| Crystal | System | Method | Remark | Electric quadrupole coupling constant C_Q of the O-17 nucleus [MHz] |
|---|---|---|---|---|
| amorphous InGaZnO4 of low density (4.75 g/cm³) | O atom (bonded to 1 In and 2 Ga; 2.09 Å from the defect) at an O vacancy (charge +2; the missing O was bonded to 2 In, 1 Ga and 1 Zn; nearest metals Ga at 2.1 Å, In at 2.2 Å, In at 2.7 Å, Zn at 2.9 Å and Ga at 3.1 Å) | HSE06 on r²SCAN geometries | such values missed their lab check; a learned potential made the glass; includes a lasting rearrangement of the glass | 5.27 |